{"formula": "HgPt2Fe", "sg": "P4/mmm", "xc": "r²SCAN+rVV10", "magnetization M [μB/atom]": 0.99}